crystal & system & functional & remark & thermochemical reaction threshold ΔE(0 K) [eV] \\
\hline
gas-phase reaction e + (InH$_{3}$)2 → InH$_{3}$ + InH$_{3}$⁻ (dissociative attachment) & - & r2SCAN-D4//ωB97X-D3(BJ) & not checked against measurements & 0.36 \\
gas-phase dissociative ionization e⁻ + PCl2(SMe) → PCl2⁺ + SMe + 2 e⁻ & - & ωB97M-V//ωB97X-D3(BJ) & not checked against measurements & 11.17 \\
gas-phase dissociative electron attachment e⁻ + HfMeCl → HfCl + CH3⁻ & - & B2GP-PLYP-D3(BJ)//ωB97X-D3(BJ) & not checked against measurements; spin-contaminated & 3.11 \\
gas-phase dissociative ionization e⁻ + AlMe2(vinyl) → AlMe2⁺ + C2H3 + 2 e⁻ & - & B2GP-PLYP-D3(BJ)//ωB97X-D3(BJ) & not checked against measurements & 10.00 \\
gas-phase dissociative electron attachment e⁻ + ZrCl3(NEtMe) → ZrCl2(NEtMe) + Cl⁻ & - & B2GP-PLYP-D3(BJ)//ωB97X-D3(BJ) & not checked against measurements & 1.59 \\
dissociative attachment of a free electron to HfOF$_{2}$ (gas phase, products HfF$_{2}$⁻ and O) & - & CCSD(T)//ωB97X-D3(BJ) & not checked against measurements & 5.97 \\
dissociative attachment of a free electron to AsOI (gas phase, products AsO⁻ and I) & - & PBE0-D3(BJ)//ωB97X-D3(BJ) & not checked against measurements & 0.87 \\
dissociative attachment of a free electron to FeCl$_{3}$ (gas phase, products FeCl$_{2}$⁻ and Cl) & - & B2GP-PLYP-D3(BJ)//ωB97X-D3(BJ) & not checked against measurements; spin-contaminated & 0.23 \\
gas-phase dissociative ionization e⁻ + Zr(NEtMe) → Zr + NEtMe⁺ (rearranged) + 2 e⁻ & - & r2SCAN-D4//ωB97X-D3(BJ) & not checked against measurements; a ground state's spin is unsure; an atom's spin-orbit lowering may be too small & 8.75 \\
gas-phase dissociative electron attachment e⁻ + AsH(iPr) → As(iPr)⁻ + H & - & ωB97M-V//ωB97X-D3(BJ) & not checked against measurements & 2.06 \\
gas-phase ion-pair formation e⁻ + Ru(EtCp)Et(CO) → RuEt(CO)⁺ (rearranged) + EtCp⁻ + e⁻ & - & B2GP-PLYP-D3(BJ)//ωB97X-D3(BJ) & not checked against measurements; a ground state's spin is unsure & 9.71 \\
gas-phase electron-impact dissociative ionization e + TaCl$_{3}$(NH$_{2}$) → TaCl$_{3}$⁺ + NH$_{2}$ + 2e & - & PBE0-D3(BJ)//ωB97X-D3(BJ) & not checked against measurements & 11.60 \\
gas-phase dissociative electron attachment e⁻ + Si(nPr)(OMe) → Si(nPr)⁻ + OCH3 & - & PBE0-D3(BJ)//ωB97X-D3(BJ) & not checked against measurements & 3.47 \\
the gas-phase dissociative electron attachment e⁻ + BaCl2 → BaCl⁻ + Cl & - & B2GP-PLYP-D3(BJ)//ωB97X-D3(BJ) & not checked against measurements & 3.91 \\
gas-phase electron-impact dissociative ionization e + PtOBr$_{2}$ → PtOBr⁺ + Br + 2e & - & r2SCAN-D4//ωB97X-D3(BJ) & not checked against measurements; a ground state's spin is unsure & 12.08 \\
gas-phase dissociative ionization e⁻ + HfCl4(NMe3) → HfCl3(NMe3)⁺ + Cl + 2 e⁻ & - & PBE0-D3(BJ)//ωB97X-D3(BJ) & not checked against measurements & 10.38 \\
gas-phase dissociative ionization e⁻ + Rh(Me-amd) → Rh + Me-amd⁺ (rearranged) + 2 e⁻ & Me-amd: N,N'-dimethylacetamidinato & B2GP-PLYP-D3(BJ)//ωB97X-D3(BJ) & not checked against measurements; a ground state's spin is unsure; spin-contaminated; an atom's spin-orbit lowering may be too small & 11.07 \\
gas-phase dissociative ionization e⁻ + SiCl2(SMe) → SiCl(SMe)⁺ + Cl + 2 e⁻ & - & B2GP-PLYP-D3(BJ)//ωB97X-D3(BJ) & not checked against measurements & 11.49 \\
gas-phase ion-pair formation e⁻ + ZnH(tBu) → ZnH⁻ + tBu⁺ + e⁻ & - & r2SCAN-D4//ωB97X-D3(BJ) & not checked against measurements & 8.30 \\
dissociative electron ionisation of isolated PH(SiH$_{3}$) to P(SiH$_{3}$)⁺ + H + 2e⁻ (cation rearranged) & - & PBE0-D3(BJ)//ωB97X-D3(BJ) & not checked against measurements & 11.21 \\
the gas-phase dissociative electron attachment e⁻ + AlMe(SMe) → Al(SMe)⁻ + CH3 & - & r2SCAN-D4//ωB97X-D3(BJ) & not checked against measurements & 1.30 \\
gas-phase dissociative electron attachment e⁻ + Nb(OMe) → Nb⁻ + OCH3 & - & ωB97M-V//ωB97X-D3(BJ) & not checked against measurements; an atom's spin-orbit lowering may be too small & 3.43 \\
dissociative electron attachment to gas-phase SnCl$_{2}$I yielding I⁻ and SnCl$_{2}$ & - & B2GP-PLYP-D3(BJ)//ωB97X-D3(BJ) & not checked against measurements & -2.15 \\
the gas-phase dissociative electron attachment e⁻ + SiMe3 → SiMe2⁻ + CH3 & - & CCSD(T)//ωB97X-D3(BJ) & not checked against measurements & 2.20 \\
electron-impact ion-pair formation from gas-phase AlCl(OSiH3) giving Al(OSiH3)⁺ and Cl⁻ & - & r2SCAN-D4//ωB97X-D3(BJ) & not checked against measurements & 8.39 \\
gas-phase dissociative ionization e⁻ + Si(OEt) → Si + OEt⁺ (rearranged) + 2 e⁻ & - & r2SCAN-D4//ωB97X-D3(BJ) & not checked against measurements & 10.80 \\
the gas-phase dissociative ionization e⁻ + ZnMe2(PH3) → ZnMe2 + PH3⁺ + 2 e⁻ & - & r2SCAN-D4//ωB97X-D3(BJ) & not checked against measurements & 9.76 \\
the gas-phase dissociative ionization e⁻ + tBuNHNH2 → (CH3)3CNNH2 + H⁺ + 2 e⁻ & parent molecule: tert-butylhydrazine & ωB97M-V//ωB97X-D3(BJ) & - & 16.82 \\
gas-phase electron-impact dissociative ionization NbCl$_{5}$(NH$_{3}$) + e⁻ → NH$_{3}$⁺ + NbCl$_{5}$ + 2e⁻ & - & ωB97M-V//ωB97X-D3(BJ) & not checked against measurements & 11.21 \\
dissociative electron attachment to gas-phase WF$_{4}$Cl yielding F⁻ and WF$_{3}$Cl & - & PBE0-D3(BJ)//ωB97X-D3(BJ) & not checked against measurements; a ground state's spin is unsure & 1.66 \\
gas-phase DEA channel GeF$_{4}$(py) + e⁻ → F⁻ + GeF$_{3}$(py) & py: pyridine & B2GP-PLYP-D3(BJ)//ωB97X-D3(BJ) & not checked against measurements & 2.06 \\
gas-phase electron-impact dissociative ionization e + POCl$_{3}$ → POCl$_{2}$⁺ + Cl + 2e & - & PBE0-D3(BJ)//ωB97X-D3(BJ) & not checked against measurements & 12.60 \\